Cu₆CdFe₂Sn₃S₁₂ (I-4, #82) by r²SCAN (remark: without scattering by spins) → lattice contribution to the thermal conductivity along a at 300 K (Boltzmann transport, r2SCAN functional) 5.58 W/m·K, κL along b at 300 K (r2SCAN, phonon BTE) 5.58 W/m·K, c-axis lattice thermal conductivity at 300 K from the Boltzmann transport equation with r2SCAN 4.57 W/m·K, average lattice thermal conductivity κL at 300 K without isotope scattering (Boltzmann transport equation, r2SCAN) 5.29 W/m·K, lattice thermal conductivity along the most conductive direction at 300 K (BTE, r2SCAN) 5.58 W/m·K
BaAg₂SiTe₄ (I222, #23) by HSE → calculated lowest direct bandgap 0.18 eV